Calculated properties

At the r2SCAN on HSE06 geometries level, Cl incorporated on the C sublattice neighboring Ti incorporated on the Si sublattice in 4H-silicon carbide (4H polytype, charge +1, spin 1, on the quasi-cubic site of C and the quasi-cubic site of Si, about Cs symmetry, nucleus: Ti with 4 C at 1.96 to 2.38 Å, 1 Cl at 2.41 Å and 1 Si at 2.63 Å, part of the defect and with the most spin) (remark: transition-metal guests' couplings missed their lab check; the ground state is unsure; much of the isotropic part may be the PAW potential's error; the orbital term is left out, and may be large; in a test radical the isotropic part was over 25% off the all-electron value) shows a ⁴⁷Ti isotropic hyperfine coupling constant of 11.2 MHz.
At the DFT-r2SCAN level, an In atom (bonded to 6 O; 3.63 Å from the defect) at an O vacancy holding one H (charge +1; as H on metal; the missing O was bonded to 3 In; nearest metals In at 2.1 Å, In at 2.3 Å, In at 2.4 Å, Zn at 3.1 Å and In at 3.8 Å) in amorphous In-Zn mixed oxide with a molar In-to-Zn ratio of 5:1 (remark: not checked against measurements; a learned potential made the glass; without the cell's charged background, about 0.2 eV higher per unit of positive charge; with the core hole its sign may differ) shows an initial-state In 1s core-level binding energy shift relative to the In average in the defect-free film of -0.10 eV and a ΔE_B(In 1s, initial state) with respect to the same site in the defect-free cell of 0.01 eV.
At the DFT-r2SCAN level, the V_Ti–Br complex in pentatitanium trisilicide (Ti5Si3) (P63/mcm, hexagonal) (lowest-energy Ti site, Br coordinated by 5 Ti and 3 Si) shows a shortest Br-Ti interatomic distance of 2.47 angstrom, a shortest Br-Si interatomic distance of 3.08 angstrom and an off-centre distance of bromine from the closest ideal titanium site (vacated) of 1.92 angstrom.
At the DFT-HSE06 level, Fe on Ga's site next to interstitial Li in beta-Ga2O3 (C2/m) (charge +1, spin 5/2, on the Ga site with 6 O at a mean 2.00 Å, about C1 symmetry, nucleus: Li with 4 O at 1.74 to 2.23 Å and 3 Ga at 2.31 to 2.60 Å, part of the defect, 3.68 Å from the atom with the most spin) shows a smallest-magnitude principal value of the ⁷Li hyperfine tensor of 0.18 MHz, an intermediate-magnitude principal value of the ⁷Li hyperfine tensor of 0.26 MHz and an A(⁷Li) principal value (largest in magnitude) of 2.24 MHz.
At the r2SCAN-D4//ωB97X-D3(BJ) level, the reactant complex of the gas-phase ligand exchange NiCl2 + Zn(C2H5)2 → Ni(C2H5)Cl + Zn(C2H5)Cl (triplet) (remark: not checked against measurements) shows an enthalpy at 298 K with respect to the infinitely separated reactants of -20.0 kJ/mol.
According to DFT-HSE06, Si on Al's site next to a vacancy of Al in wurtzite AlN (P63mc) (charge 0, spin 1, about C1 symmetry, nucleus: N with 3 Al at 1.87 to 1.89 Å, with the most spin) has a ¹⁴N principal hyperfine coupling constant (smallest in magnitude) of -3.50 MHz, a nitrogen-14 hyperfine interaction tensor eigenvalue with the middle absolute value of -3.70 MHz, a largest-magnitude principal value of the ¹⁴N hyperfine tensor of 51.2 MHz and a core spin-polarisation contribution to the ¹⁴N Fermi contact term of -18.1 MHz.
According to optB86b-vdW on r2SCAN geometries, interstitial Ni in TaB2 (P6/mmm) (remark: not checked against measurements; it pushes an atom of B off its site) has an E_sol(Ni) vs. bulk Ni of 4.12 eV.
According to RPBE//r2SCAN+rVV10, the etch step (*Ge)Ge(OH)3 + HCl(g) → *GeH + GeCl(OH)3(g) (HCl breaking the last Ge-Ge back bond) on H-Ge(111) surface with each top Ge atom singly terminated (in-plane cell area of 1.25 nm²) (remark: r2SCAN+rVV10 missed its lab check on barriers) has a forward barrier from the adsorbed state of 1.74 eV, a ΔE_TS vs. isolated reactants of 1.61 eV and an activation energy of the reverse reaction starting from the adsorbed products of 1.63 eV.
At the HSE06 on r2SCAN+rVV10 geometries level, polar orthorhombic (Pca21) Hf0.5Zr0.5O2 with Sn on 6.25% of the cation sites ((111) layer under equibiaxial strain of 0%, one Hf15Zr15Sn2O64 special quasi-random cell, domain-wall-free switching with interchange of spacer and polar sublayers) (remark: another path to the same state is lower) shows a calculated band-gap energy (at the transition state) of 5.80 eV.
According to scalar-relativistic Hartree-Fock, an isolated pair of neutral La and Re atoms (lowest electronic state found, spin-unrestricted) (remark: unlike r2SCAN's) has an excess of α over β electrons at an interatomic distance of 0.6 Å of 2, an excess of α over β electrons at an interatomic distance of 0.7 Å of 6, an excess of α over β electrons at an interatomic distance of 0.8 Å of 2 and an excess of α over β electrons at an interatomic distance of 1 Å of 2.
According to rev-vdW-DF2, BH2 on F/Ir(211) at an F precoverage of 14.6 atoms/nm² (A = 1.09 nm²) (remark: the layer rearranges into a higher form than its reference, and a lower one may exist; the layer has a lower arrangement that the search missed) has a net charge of the adsorbed species by Bader analysis of 0.47 e, a ΔΦ (after minus before adsorption) of -0.35 eV and a maximum harmonic vibrational wavenumber of the adsorbate of 2598 cm-1.
According to rev-vdW-DF2, AlHI2* → AlHI* + I* on the Al-terminated NiAl(100) surface (remark: the saddle has no imaginary mode on a rigid slab; an earlier saddle may be higher) has a breaking Al-I bond distance at the TS of 3.61 angstrom, a net Bader charge of the adsorbate at the transition state of -1.25 e and a change in forward activation energy on including zero-point energy of -0.01 eV.
At the CCSD(T)//ωB97X-D3(BJ) level, the gas-phase ion-pair formation e⁻ + PMe2Ph → PMePh⁺ + CH3⁻ + e⁻ (remark: not checked against measurements) shows a thermochemical onset at 0 K of 10.13 eV.
According to transition-state theory with Eckart tunneling on PBE0-D3(BJ)//ωB97X-D3(BJ), the gas-phase ligand exchange Co(EtCp)2 + AlH3 → CoH(EtCp) + AlH2(EtCp) (remark: not checked against measurements; needs a change of spin, so may be far slower; another path, which needs no crossing of spins, may set the rate; overstated, as the saddle lies below the reactants) has a log10 k at 100 °C (quartet path, high-pressure limit, k in cm³ molecule⁻¹ s⁻¹) of -14.9, a log10 k at 200 °C (quartet path, high-pressure limit, k in cm³ molecule⁻¹ s⁻¹) of -12.9, a log10 k at 300 °C (quartet path, high-pressure limit, k in cm³ molecule⁻¹ s⁻¹) of -12.1 and a log10 k at 400 °C (quartet path, high-pressure limit, k in cm³ molecule⁻¹ s⁻¹) of -12.2.
According to harmonic transition-state theory on r2SCAN+rVV10//rev-vdW-DF2, the reaction SiN(CH3)2* + H* → HN(CH3)2* + Si* on Co/Si-terminated CoSi2(110) (remark: the same calculation in rev-vdW-DF2 missed its lab check on barriers; the saddle is only one stage's, and another may be higher; DFT didn't follow the whole path) has a 200 °C forward rate constant per site at unit coverages, log10(k/s⁻¹) of -4.6, a 300 °C forward rate constant per site at unit coverages, log10(k/s⁻¹) of -1.5, a 400 °C forward rate constant per site at unit coverages, log10(k/s⁻¹) of 0.7 and a log10 of the site-normalized backward rate constant in s⁻¹ at unit coverages, 300 °C of 5.4.
According to PBEsol ΔSCF on r2SCAN geometries, Mg incorporated on the Zr sublattice neighboring Mg incorporated on the Zr sublattice in monoclinic zirconia (P21/c, monoclinic) (charge -2, atom: Mg with 7 O at 2.03 to 2.34 Å, part of the defect) (remark: such values missed their lab check, which had only other elements; the frozen core may make Mg's shifts 10 to 20% too large) has a Mg 2p BE shift referenced to the magnesium-on-zirconium defect with charge -2 of 0.17 eV.
According to LDA on r2SCAN+rVV10 geometries, a free-standing (001) film of 6 cation layers cut from α-PbO2-type (Pbcn) TiO2 (indexed on a 4.5 × 5.5 × 4.9 Å cell, 2×1 cell, with 3 H2O taken up on each face per 50 Å² cell) (remark: not checked against measurements; sensitive to the arrangement of H) has an abs(E_vac(top face) − E_vac(bottom face)) of 0.00 eV.
According to ωB97M-V//ωB97X-D3(BJ), the gas-phase dissociation PdF(hfac) → Pd(hfac) + F (hfac: hexafluoroacetylacetonato) (remark: not checked against measurements) has a dissociation energy at 0 K of 3.09 eV.
At the r2SCAN+rVV10 level, HCOOH adsorbed on bare Al(111) (coverage 0.91 per nm², intact) (remark: this method missed its lab check) shows an adsorption energy E_ads (negative = exothermic) of -1.00 eV.
At the DLPNO-CCSD(T)/CBS//B3LYP-D4 plus ωB97M-V/SMD solvation level, the aqueous cleavage of the Si-N bond of SiF3-N(CH3)SiH3 (a cluster model of SiCN) by F⁻ (3 further explicit waters, etchant at 1 mol/L, associative path) (remark: this method missed its lab check; ωB97M-V's Si-N barriers are far below those from measured etch rates) shows a ΔG‡ at 25 °C (maximum rise in G from the reactants or any prior minimum) of 44.8 kJ/mol and a base-10 logarithm of the per-bond Eyring rate in s⁻¹ at 25 °C and an etchant concentration of 1 mol L⁻¹ of 5.0.
At the rev-vdW-DF2 level, W(110) with one W atom 4.4 Å below the surface replaced by Pd (remark: this method missed its lab check on pure metals) shows a substitution energy of Pd for W relative to bulk Pd and bulk W of 1.20 eV.
According to DD-PBE0 on HSE06 geometries, La incorporated on the Hf sublattice neighboring Ta incorporated on the Hf sublattice in o-hafnium oxide (Pca21, orthorhombic) (charge +1, spin 1/2, about C1 symmetry, nucleus: Ta with 7 O at 1.93 to 2.24 Å, part of the defect, 5.1 Å from the atom with the most spin) (remark: transition-metal guests' couplings missed their lab check; a lower, rearranged state exists; the PAW potential made test molecules' isotropic parts too large; the electron may be partly the host's own; the isotropic part lacks core polarization) has an isotropic part a_iso of the ¹⁸¹Ta hyperfine tensor of -1.02 MHz.
At the CCSD(T)//ωB97X-D3(BJ) level, the gas-phase dissociative ionization e⁻ + c-C4H3F5 → C4H2F5 (SMILES FC1[CH]C(F)(F)C1(F)F) + H⁺ + 2 e⁻ (parent molecule: 1,1,2,2,3-pentafluorocyclobutane) shows a thermochemical onset at 0 K of 18.02 eV.
At the harmonic transition-state theory on optB88-vdW//rev-vdW-DF2 level, the C54-TiSi2(111) surface step Si3H8(a) → SiH3SiHSiH3(a) + H(a) (Si-terminated, 3.7 N(CH3)2/nm² preadsorbed) (A = 1.36 nm²) (remark: the same calculation in rev-vdW-DF2 missed its lab check on clean surfaces' barriers; the layer rearranges into a higher form than its reference, and a lower one may exist; any barrier to entering the layer is left out) shows a log10(s_r) at 300 °C, with s_r the reactive sticking coefficient without blocking by the layer of -6.2.